With r2SCAN with a full core hole, we obtain for an O atom (neighbours In at 2.06 Å (which has 6 O), In at 2.14 Å (5 O), In at 2.16 Å (6 O), In at 2.42 Å (6 O)) in a-InGaZnO$_{4}$ (low density, 5.53 g/cc) (defect-free, melt-quenched sample 4, broadened by 1 eV, energy scale aligned to the experimental peak of ZnO) (remark: such values missed their lab check; a learned potential made the glass) an onset energy of the oxygen K-edge NEXAFS spectrum at the 0.25 Mb level of 531.47 eV, an O K-edge absorption centroid position in the 528–548 eV window of 538.49 eV, an O K-edge XANES peak energy (peak 1 of 4) of 533.0 eV, an E$_{peak}$ (O K-edge XAS, 2nd of 4 peaks) of 537.2 eV, an E$_{peak}$ (O K-edge absorption, peak 3 of 4) of 539.8 eV and an O K-edge XANES peak energy (peak 4 of 4) of 542.1 eV.